Computed values

We ran HSE06 hybrid DFT on TaCs3F8 (No. 186) and found that its calculated energy band gap is 6.20 eV.